Pd5Pt [P-62m] was studied in r2SCAN meta-GGA, where its average volume per atom equals 15.0 Å3/atom.

Within DFT-LDA, In2Ga4SeS5 [Cm] is found to have a calculated minimum direct band gap of 0.845 eV.

nickel nitride (Ni3N) [No. 182] (biaxial ε_∥ = +2%, (10-10) plane) was studied in HSE06 hybrid DFT, where its average volume per atom equals 9.8 Å3/atom.

Within SOGGA, GaHSiSr [No. 156] ((10-10)-plane biaxial strain: +2.4%, cell clamped out of plane) (remark: doubtful: the gap is so narrow that the bands may be crossed or inverted) is found to have a calculated electronic band gap of 0.12 eV.

scandium indium sulfide (Sc2InS) [No. 166] was studied in MACE-MPA-0 (machine-learned potential), where its modulus of rigidity (Hill average) equals 42.50 GPa, its Young's modulus (Voigt–Reuss–Hill average) equals 107.5 GPa, its elastic stiffness coefficient c11 equals 127.0 GPa, its elastic stiffness coefficient c12 equals 42.13 GPa, its elastic stiffness coefficient c13 equals 52.76 GPa and its elastic stiffness coefficient c33 equals 137.8 GPa.

Within HSE06 hybrid DFT, zirconium platinum germanide (ZrPtGe2) [No. 129] is found to have a D(E) averaged from about 0.2 eV below to about 0.2 eV above E_F of 0.383 states/eV per atom.

Within r2SCAN meta-GGA, HgMg4SSe4 [No. 160] is found to have a m_h* (harmonic average over directions) of 0.377 m₀.

Within HSE06+D3(BJ), C3H3N7Se3 [No. 2] is found to have a calculated electronic band gap of 0.00 eV.

Within GGA-PBEsol, Hf3O18Si3Y4 [No. 8] (in the Y4Hf3Ti3O18 lattice) (remark: doubtful) is found to have a m_h* (harmonic average over directions) of 2.095 m₀.

Within HSE06 hybrid DFT, Zr3Ir2RhIn3 intermetallic [No. 189] (in the Zr3Ir2RhAl3 lattice) is found to have a calculated electronic band gap of 0.00 eV.

Within r²SCAN+D3(BJ), Br2GeLa2 [No. 164] (applied [1-100]–[11-20] shear of +1.12%) is found to have an E_strained − E_unstrained of 0.291 meV/atom and a τ of 0.263 GPa.

Within optB88-vdW, C6Si3Ti2V [No. 156] (under uniaxial strain of +1% in the [11-20] direction) is found to have a calculated electronic band gap of 0.00 eV.